Computed values

CaNi4O8 (No. 166), Au dopant on a Ni site (AuNi) (site 1 of 2), site fraction 1/8
functional: HSE06
total spin moment per cell: 5 μ_B
maximum atom-resolved spin moment: 1.737 μ_B

AcRhH6 (R-3m), Ti substituting for Rh, 1 in 4
functional: PBEsol
total spin moment per cell: 1 μ_B
maximum atom-resolved spin moment: 0.456 μ_B

litharge (plumbous oxide), Mn dopant on a Pb site (MnPb), site fraction 1/16
functional: optB86b-vdW
total spin moment per cell: 3.029 μ_B
maximum atom-resolved spin moment: 2.983 μ_B

Al7As2Sb5 (No. 8), neutral missing Al atom (VAl) (site 2 of 7), 42 atoms per supercell
functional: EV93
remark: doubtful: the moment doesn't fit the electron count, so bands are partly filled on this k-mesh
total spin moment per cell: 1.245 μ_B
maximum atom-resolved spin moment: 0.173 μ_B